dissociative electron capture by gaseous Co(CO)(NO)(OH₂) to form the Co(CO)(OH₂)⁻ anion and neutral NO / r2SCAN-D4//ωB97X-D3(BJ) (remark: not checked against measurements; a ground state's spin is unsure) / thermochemical threshold at 0 K: 1.77 eV
third transition state in the aqueous cleavage of the Si-N bond of Si(NHSiH3)(OH)2-NHSiH3 (a cluster model of silicon nitride) by water, 3 further explicit waters, in pure water, associative path; at this point: Si-N breaks / B3LYP-D4/C-PCM / Si–N distance to the leaving group: 2.393 Å / modulus of the imaginary frequency ωi: 123 cm^-1
hexagonal La2O3 [P-3m1], Ti on La's site, with the pure elements as reservoirs / HSE06 (remark: an unsure finite-size correction; a hybrid suits this metal reservoir poorly; not checked against measurements) / ΔEf(q = -5) with the Fermi energy at the VBM: 27.13 eV
bare Cu(111) slab, 1-octanethiol adsorbed, 1.48 nm² cell / r2SCAN+rVV10 / shortest distance from the molecule's S to the surface's Cu: 2.34 Å / Bader charge of the adsorbate: 0.02 e